DFT results

zinc-blende BN, H-on-N substitution (H_N), charge +1, 1 unpaired electron, no free-carrier scattering / HSE06 (partly with r2SCAN force constants) + T-matrix and Boltzmann transport (remark: the same calculation in r2SCAN missed its lab check on dopants that give free carriers; the defect's scattering is probably a little low; leaves out scattering by the defect's spin or reorientation; from a small supercell, whose images affect the defect strongly) / lattice thermal conductivity at 300 K (1e17 defects/cm³) 899 W/(m K) / lattice thermal conductivity at 300 K (1e18 defects/cm³) 856 W/(m K) / lattice thermal conductivity at 300 K (1e19 defects/cm³) 650 W/(m K) / lattice thermal conductivity at 300 K (1e20 defects/cm³) 292 W/(m K) / lattice thermal conductivity at 300 K (1e21 defects/cm³) 92.4 W/(m K)
δ-Pd2Al3, (11-20) top surface, current in that plane and perpendicular to [0001], single crystal with fully diffuse surfaces / r2SCAN + a Boltzmann size-effect model (remark: not checked against measurements; its bulk resistivity comes from a calculation that missed its lab check) / square-wire resistivity at 295 K (5 nm wide) 28.7 μΩ cm / square-wire resistivity at 295 K (10 nm wide) 17.2 μΩ cm / square-wire resistivity at 295 K (20 nm wide) 11.3 μΩ cm
amorphous InGaZnO4 (a-InGaZnO4), H atom (neighbours Zn at 1.65 Å (which has 3 O), In at 2.02 Å (5 O); nearest O at 2.51 and 2.53 Å; H at 1.91 Å) with the most spin in its sphere at an O vacancy holding two H (charge +1; as two H on metals; the missing O was bonded to 3 In and 1 Zn; nearest metals Zn at 1.7 Å, In at 2.3 Å, In at 2.3 Å, In at 2.5 Å and Zn at 3.0 Å) / HSE06 on r2SCAN geometries (remark: a learned potential made the glass; the structure isn't a minimum in HSE06; this form is never the stable one in HSE06) / isotropic ¹H hyperfine coupling 677 MHz / principal ¹H hyperfine value (smallest in size) 674 MHz / principal ¹H hyperfine value (middle in size) 676 MHz / principal ¹H hyperfine value (largest in size) 681 MHz
hydroxylated α-cristobalite SiO2(101) with 4.9 single silanols per nm², reaction O-Hf(C5H5)(NMe2)2* + H2S → O-Hf(C5H5)(NMe2)(SH)* + HNMe2 (co-reactant's ligand exchange; following O-H* + HfCp(NMe2)3 → O-Hf(C5H5)(NMe2)2* + HNMe2; the grafted Hf is bonded to one O of the surface), 1.63 nm² cell / transition-state theory on RPBE//r2SCAN+rVV10 (remark: r2SCAN+rVV10 missed its lab check on barriers; a lower path may exist) / log10 of the rate of crossing the barrier in s⁻¹ (from the gas at 1 Torr, per free site, 100 °C) -7.7 / log10 of the rate of crossing the barrier in s⁻¹ (from the gas at 1 Torr, per free site, 200 °C) -5.5 / log10 of the rate of crossing the barrier in s⁻¹ (from the gas at 1 Torr, per free site, 300 °C) -4.0 / log10 of the rate of crossing the barrier in s⁻¹ (from the gas at 1 Torr, per free site, 400 °C) -2.9
Cu(100), with half a layer of Cl in fourfold hollows (c(2×2)), reaction H2 → H* + H* (on the surface's metal atoms), 1.01 nm² cell / r2SCAN+rVV10 (remark: not checked against measurements) / reaction energy (from the separated reactants to the adsorbed products, with the surface annealed) 0.03 eV
CsCl-type LuHg [Pm-3m], r2SCAN structure / HSE06 + Boltzmann transport with a constant mean free path (remark: the same calculation in r2SCAN missed its lab check) / apparent carrier density from the size of the mean Hall coefficient at 295 K 6.20 ×10²² cm⁻³ / Hall mobility at 295 K per nm of mean free path 0.846 cm²/(V s)
SiSiSi adsorbed on Rh(211) / optB88-vdW//rev-vdW-DF2 (remark: the same calculation in rev-vdW-DF2 missed its lab check; an adsorbate's atoms are at most weakly bonded to each other) / formation energy (against SiH4(g) and H2(g)) -6.28 eV
monoclinic HfO2, Hf vacancy (V_Hf), charge -3, spin 1/2, about C1 symmetry, nucleus: O with 2 Hf at 1.91 to 1.95 Å, 2.85 Å from the atom with the most spin / PBEsol on HSE06 geometries (remark: this charge is never the stable one) / isotropic ¹⁷O hyperfine coupling a -3.88 MHz / axial ¹⁷O hyperfine coupling b (A∥ = a + 2b) -4.51 MHz / quadrupole coupling eQVzz/h of ¹⁷O 1.27 MHz / net spin on the atom (in its Voronoi cell) 0.027 electrons
amorphous In-Ga oxide (In:Ga = 1:1), O atom (of a hydroxyl; neighbours In at 2.18 Å (which has 6 O), In at 2.19 Å (6 O); H at 0.981 Å; 0.98 Å from the defect) at interstitial H (charge +1; as a hydroxyl; nearest metals In at 2.7 Å, In at 2.7 Å, In at 2.7 Å, Ga at 3.0 Å and In at 3.3 Å) / r2SCAN with half a core hole (remark: such values missed their lab check; a learned potential made the glass) / shift of the onset of the O K-edge absorption (relative to the same atom without the defect) 1.78 eV / shift of the centroid of the O K-edge absorption (relative to the same atom without the defect) 1.54 eV
pristine Ru(0001), ordered monolayer of the thiol C4H10S (R-SH → RS* + ½ H2, R = butyl) / optB88-vdW on rev-vdW-DF2 geometries (remark: not checked against measurements; a small difference, which magnifies errors) / reaction energy per added molecule (on going from 3.97 to 4.54 per nm², negative if favourable) -1.9 eV / reaction energy per added molecule (on going from 4.54 to 5.29 per nm², negative if favourable) -2.5 eV
rutile TiO2 [No. 136], pair made of H at an interstitial site and H at an interstitial site (H_i–H_i), charge +2, C1 symmetry, atom: one of the defect's two H, with 1 O as neighbours / DFT (r2SCAN) (remark: the perfect host has unstable modes in r2SCAN) / distance H···O (to the nearest acceptor that the O-H faces) 2.02 Å / distance O···O (to the nearest acceptor that the O-H faces) 2.99 Å / angle O-H···O (to the nearest acceptor that the O-H faces) 172 degrees
first intermediate in the cleavage of the Si–O bond of the SiO2 cluster model Si(OH)2F-OSi(OH)3 by NH3 in aqueous solution, 3 further explicit waters, etchant at 1 mol/L, associative path; at this point: adduct / B3LYP-D4/C-PCM / Si-O distance (bond to the leaving group) 1.654 Å / Si-N distance (new bond) 1.951 Å / angle between the new bond and the bond to the leaving group 88 degrees
CH3N* on Co/Si-terminated CoSi(100) / RPBE//rev-vdW-DF2 (remark: the same calculation in rev-vdW-DF2 missed its lab check) / formation energy (against CH4(g), NH3(g) and H2(g)) 1.38 eV
the aqueous cleavage of the Ge-H bond of Ge(GeH3)2F-H (a cluster model of germanium) by water, 3 further explicit waters, in pure water, associative path / ωB97M-V/SMD//B3LYP-D4 (remark: this method missed its lab check) / electronic energy of the reactant complex relative to the separated reactants -29.9 kJ/mol / electronic energy of the intermediate relative to the separated reactants (adduct) -29.4 kJ/mol / electronic energy of the second transition state relative to the separated reactants (Ge-H breaks and 4 H transfers) 100.6 kJ/mol / electronic energy of the product complex relative to the separated reactants -26.6 kJ/mol
Si-I, pair made of O at an interstitial site and substitutional Au (O_i–Au_Si), charge -1, atom: Au with 4 Si at 2.36 to 2.39 Å and 1 O at 2.89 Å, part of the defect / PBEsol ΔSCF on r2SCAN geometries (remark: such values missed their lab check, which had only other elements; the reference defect: the ground state's spin is unsure; one k-point can split like atoms by about 0.3 eV; the frozen core may make Au's shifts too large; less sure, as charge may have moved towards the hole) / core-level Au 4f binding-energy shift (relative to Au on Si's site at charge -1) 0.14 eV
gaseous Zn(allyl)Me⁻, doublet, anion of: (allyl)(methyl)zinc / ωB97X-D3(BJ) (remark: the ion is at best metastable) / zero-point energy 2.790 eV
Yb-doped wurtzite AlN with Yb on 25% of cation sites, stress-free, one quasi-random Al36Yb12N48 cell, uniform polarization reversal through the layered hexagonal structure / r2SCAN+rVV10 (remark: this method missed its lab check; real films switch at far lower fields) / intrinsic coercive field from the path's steepest slope (forward) 24.6 MV/cm / intrinsic coercive field from the path's steepest slope (backward) 22.7 MV/cm
amorphous In-Zn oxide (In:Zn = 1:2), O atom (bonded to 2 In and 1 Zn; 3.41 Å from the defect) at an O vacancy holding one H (charge +1; as H on metal; the missing O was bonded to 4 In; nearest metals In at 1.9 Å, In at 2.2 Å, In at 2.5 Å, Zn at 2.9 Å and In at 2.9 Å) / DFT (r2SCAN) (remark: not checked against measurements; a learned potential made the glass; without the cell's charged background, about 0.2 eV higher per unit of positive charge; with the core hole its sign may differ) / initial-state O 1s binding-energy shift (relative to its element's mean in the defect-free film) -0.64 eV / initial-state O 1s binding-energy shift (relative to the same atom without the defect) -0.01 eV
the aqueous cleavage of the Ge-Ge bond of Ge(OGeH3)3-GeH3 (a cluster model of germanium under its native oxide) by OH⁻, 3 further explicit waters, etchant at 1 mol/L, associative path / r2SCAN-D4/SMD//B3LYP-D4 (remark: this method missed its lab check) / Gibbs energy of the product complex relative to the separated reactants (25 °C) -1.5 kJ/mol
lithium–yttrium neutral-atom pair in isolation, lowest electronic state found, relative to the separate atoms / scalar-relativistic ωB97M-V (remark: not checked against measurements) / interaction energy (0.8 Å apart) 73.01 eV / interaction energy (0.9 Å apart) 48.94 eV / interaction energy (1 Å apart) 32.90 eV / interaction energy (1.1 Å apart) 22.08 eV / interaction energy (1.2 Å apart) 14.85 eV / interaction energy (1.3 Å apart) 10.06 eV
Ni(CH5N)(H2O)5²⁺ (aq), octahedral, triplet, ligand bound by 1 amine N; ligand, in any protonation state: methylamine / ωB97M-V/SMD//B3LYP-D4 with no outer waters / Wiberg bond order from Ni to the ligand's amine N 0.26 / lowest Wiberg bond order from Ni to water 0.15 / highest Wiberg bond order from Ni to water 0.16
the gas-phase dissociative ionization e⁻ + MoCpH2 → MoH2⁺ (rearranged) + Cp + 2 e⁻ / B2GP-PLYP-D3(BJ)//ωB97X-D3(BJ) (remark: not checked against measurements) / thermochemical threshold energy at 0 K 10.60 eV
wurtzite ZnO [P63mc], Mg on Zn's site next to a vacancy of Zn, charge -1, spin 1/2, about Cs symmetry / DD-PBE0 on HSE06 geometries / net spin on all the Mg atoms 0.00 electrons / net spin on all the O atoms 0.98 electrons / net spin on all the Zn atoms 0.02 electrons
zinc-blende SiGe, H at an interstitial site (H_i), an ordered alloy, net spin 1 μB at charge 0 and 0 μB at charge -1 / DFT (r2SCAN) (remark: one charge is never the lowest (negative U); depends on the cell's size; such values missed their lab check) / effective phonon energy (charge 0, along the 0/-1 configuration coordinate) 17 meV / relaxation energy (charge -1, from the geometry of charge 0) 0.08 eV / Huang Rhys factor (charge -1, from the geometry of charge 0) 4.4 / effective phonon energy (charge -1, along the 0/-1 configuration coordinate) 19 meV / emission width at 0 K (electron capture at charge 0) 0.10 eV
amorphous Si3N4 with 4.3×10¹⁴ cm⁻² NH2 and 4.3×10¹⁴ cm⁻² NH, reaction N-H* + MoO2Cl2 → N-MoO2Cl* + HCl at a full inhibitor layer of CF3COOH (bound by CF3COOH + NH2* → C2O2F3* + NH3; 3.4 per nm²), 1.16 nm² cell, gas at 10 Pa / transition-state theory on HSE06-D3(BJ)//r2SCAN+rVV10 (remark: not checked against measurements; its edge-sharing tetrahedra may be unusually reactive; one patch of a glass that a learned potential made; the slab has a lower form; with estimated vibrations) / Arrhenius activation energy of the reaction from the adsorbed state (400 °C) 1.43 eV / log10 of the rate constant of the reaction from the adsorbed state in s⁻¹ (400 °C) 2.5 / log10 of the reverse rate constant in s⁻¹ (400 °C) 10.5 / log10 of the reaction probability per collision (400 °C) -9.1
a free-standing (001) film of 6 cation layers cut from tetragonal (P42/nmc) ZrO2, indexed on a 3.6 × 3.6 × 5.2 Å cell, with 1 × (O replaced by 2 F) on each face per 26 Å² cell / r2SCAN+rVV10 (remark: not checked against measurements; the film left that phase as it relaxed, and what it became depends on the search) / mean bond length of F bound to 2 cations (at the surface) 2.14 Å / mean Bader charge of F bound to 2 cations (at the surface) -0.76 e / mean bond length of O bound to 2 cations (at the surface) 1.95 Å / mean Bader charge of O bound to 2 cations (at the surface) -1.16 e / mean bond length of O bound to 3 cations (at the surface) 2.14 Å / mean Bader charge of O bound to 3 cations (at the surface) -1.35 e
gas-phase reaction AlHMe2 + HF → AlMe2F + H2 / PBE0-D3(BJ) / reaction enthalpy at 298 K -174.1 kJ/mol / reaction entropy at 298 K and 1 bar -14 J/(mol K)
gaseous TiF3Cl, name: chlorotrifluorotitanium / ωB97M-V//ωB97X-D3(BJ) / Cl 3p share of the orbital emptied by vertical ionization 90 % / F 2p share of the orbital emptied by vertical ionization 5 % / Ti 3d share of the orbital emptied by vertical ionization 5 % / root-mean-square radius of the orbital emptied by vertical ionization 1.3 Å
bare NiSi(010), in the setting Pnma, whose b is the shortest axis, surface Ni atom (bonded to 4 Si, and to Se of the adsorbate; 0.2 Å above the adsorbate-free surface's top heavy atom) beside intact adsorbed H2Se, coverage 0.89 per nm² / r2SCAN+rVV10 (remark: the thin slab distorts; the surface is metastable, as it has a lower form; at best metastable, as a reacted form is lower) / shortest bond length Ni-Si 2.25 Å / longest bond length Ni-Si 2.36 Å / bond length Ni-Se (to the adsorbate) 2.42 Å
pristine TiN(100), C atom (bonded to 2 O, and to N of the surface) of intact adsorbed CO2, coverage 0.86 per nm² / r2SCAN ΔSCF on r2SCAN+rVV10 geometries (remark: its lab check passed, but had no case like this) / core-level C 1s binding energy (from the Fermi level, calibrated to one measured line) 288.12 eV
cyclo[CH2CH2CH2CH2CH]* on Si-terminated IrSi(011) (lattice axes b < a < c) / optB88-vdW//rev-vdW-DF2 (remark: the same calculation in rev-vdW-DF2 missed its lab check) / formation energy (against CH4(g) and H2(g)) 2.85 eV
the reaction CHCHCCHO* + O* → CHCHCCO* + OH* on Ir(111) / r2SCAN+rVV10//rev-vdW-DF2 (remark: the same calculation in rev-vdW-DF2 missed its lab check) / activation barrier from the separately adsorbed reactants 2.06 eV